Calculated properties

compound  system  functional  remark  result
the aqueous cleavage of the Si-N bond of Si(OH)3-NHSi(CH3)3 (a cluster model of SiCN) by OH⁻  3 further explicit waters, etchant at 1 mol/L, associative path  ωB97M-V/SMD//B3LYP-D4  this method missed its lab check; ωB97M-V's Si-N barriers are far below those from measured etch rates  ΔG‡(25 °C, largest rise from reactants or any earlier minimum) 56.3 kJ mol⁻¹; per-bond log10 TST rate (rate in s⁻¹) for 1 M etchant at T = 25 °C 2.9; per-bond log_10(k_TST/L mol⁻¹ s⁻¹) at 25 °C in the dilute limit 3.7
aqueous W–O hydrolysis (cluster: WO₂(OH)-OWO₂OH, model for: WO₃, reagent: H2O, assisting species: NH₃)  3 more waters included explicitly, 1 mol dm⁻³ etchant, proceeds by hydrolysis  r2SCAN-D4/SMD//B3LYP-D4  this method missed its lab check; the metal has fewer neighbors than in many solids, so may react far more easily than its film; the metal may hold too few waters; ωB97M-V's barriers on metals are below measured ones; forms with a further bridge, which can be much lower, were left out  ΔG‡(25 °C, largest rise from reactants or any earlier minimum) 42.8 kJ mol⁻¹; per-bond log10 TST rate (rate in s⁻¹) for 1 M etchant at T = 25 °C 5.3
the aqueous cleavage of the Zn-O bond of Zn(OH)(H2O)2-OIn(OH)2(H2O) (a cluster model of an oxide of In, Ga, Zn or Sn, such as IGZO or ITO) by water  3 further explicit waters, in pure water, hydrolysis  LC-ωPBE-D3(BJ)/SMD//B3LYP-D4  this method missed its lab check; the metal has fewer neighbors than in many solids, so may react far more easily than its film; the metal may hold too few waters; ωB97M-V's barriers on metals are below measured ones; forms with a further bridge, which can be much lower, were left out  ΔG‡(25 °C, largest rise from reactants or any earlier minimum) 38.2 kJ mol⁻¹; log10(k_Eyring/s⁻¹) per bond at 25 °C in pure water 6.1
SiH₂(OH)-Si(SiH₃)₃ + CH3CO3H reaction (aqueous Si-Si oxidation, cluster model of Si)  3 extra explicit H2O, [etchant] = 1 M, multistep oxidation, not the lowest path found  ωB97M-V/SMD//B3LYP-D4  this method missed its lab check  ΔG‡(25 °C, largest rise from reactants or any earlier minimum) 79.2 kJ mol⁻¹
H₃O⁺-assisted cleavage of the Si–N bond of Si(NH₂)₃-NHSi(OH)₃ (a Si3N4 model cluster) by HF in water  explicit solvation by 3 extra waters, 1 molar etchant in preassociated form, associative channel, distinct from the lowest channel identified  r2SCAN-D4/SMD//B3LYP-D4  this method missed its lab check; ωB97M-V's Si-N barriers are far below those from measured etch rates  ΔG‡(25 °C, largest rise from reactants or any earlier minimum) 78.7 kJ mol⁻¹
aqueous cleavage of the Si-H bond of Si(BH3⁻)(SiH3)(OH)-H (a cluster model of silicon with boron) by F⁻  1 M etchant, 3 more waters treated explicitly, associative channel  LC-ωPBE-D3(BJ)/SMD//B3LYP-D4  this method missed its lab check; continuum solvation is poor at so high a charge  ΔG‡(25 °C, largest rise from reactants or any earlier minimum) 115.9 kJ mol⁻¹; per-bond log10 TST rate (rate in s⁻¹) for 1 M etchant at T = 25 °C -7.5
the aqueous cleavage of the W-O bond of WO2(OH)-OWO2OH (a cluster model of WO3) by acetic acid  3 further explicit waters, etchant at 1 mol/L, an alternative to the lowest path found, a path on which the metal first binds the new group  LC-ωPBE-D3(BJ)/SMD//B3LYP-D4  this method missed its lab check; the metal has fewer neighbors than in many solids, so may react far more easily than its film; the metal may hold too few waters; ωB97M-V's barriers on metals are below measured ones; forms with a further bridge, which can be much lower, were left out  ΔG‡(25 °C, largest rise from reactants or any earlier minimum) 52.1 kJ mol⁻¹
aqueous-phase hydrolysis of the Ge-O linkage by H₃O⁺ in the GeH₂(SiH₃)-OH cluster representing SiGe  1 M etchant, 3 more waters treated explicitly, associative channel  DLPNO-CCSD(T)/CBS//B3LYP-D4 plus ωB97M-V/SMD solvation  this method missed its lab check  ΔG‡(25 °C, largest rise from reactants or any earlier minimum) 38.1 kJ mol⁻¹; per-bond log10 TST rate (rate in s⁻¹) for 1 M etchant at T = 25 °C 6.1
reaction in which H₂O₂ oxidizes the Si-Si bond of the silicon model cluster SiH(OH)₂-SiH₃ in water  with 3 extra water molecules treated explicitly, 1 mol L⁻¹ etchant, oxidation via a multistep mechanism  ωB97M-V/C-PCM//B3LYP-D4  this method missed its lab check  ΔG‡(25 °C, largest rise from reactants or any earlier minimum) 93.9 kJ mol⁻¹; per-bond log10 TST rate (rate in s⁻¹) for 1 M etchant at T = 25 °C -3.7
aqueous scission of the silicon–nitrogen bond in Si(OH)₃-NHBH₂ (a molecular model for SiBN) by HF in the presence of H₃O⁺  extra explicit H2O: 3, etchant: 1 mol/L, preassociated, mechanism: associative  ωB97M-V/C-PCM//B3LYP-D4  this method missed its lab check; ωB97M-V's Si-N barriers are far below those from measured etch rates  ΔG‡(25 °C, largest rise from reactants or any earlier minimum) 71.8 kJ mol⁻¹; log10 of the Eyring rate constant per bond (s⁻¹) at 25 °C and 1 M preassociated etchant 0.2
the aqueous cleavage of the Si-H bond of Si(SiH3)(OH)2-H (a cluster model of silicon) by HF  3 further explicit waters, etchant at 1 mol/L, an alternative to the lowest path found, associative path  ωB97M-V/SMD//B3LYP-D4  this method missed its lab check  ΔG‡(25 °C, largest rise from reactants or any earlier minimum) 67.6 kJ mol⁻¹
the aqueous cleavage of the Si-O bond of SiF2-O in the ring SiF2O(SiH2O)4 (a cluster model of SiO2) by HF  3 further explicit waters, etchant at 1 mol/L, associative path  ωB97M-V/SMD//B3LYP-D4  this method missed its lab check  ΔG‡(25 °C, largest rise from reactants or any earlier minimum) 42.0 kJ mol⁻¹; per-bond log10 TST rate (rate in s⁻¹) for 1 M etchant at T = 25 °C 5.4; per-bond log_10(k_TST/L mol⁻¹ s⁻¹) at 25 °C in the dilute limit 5.4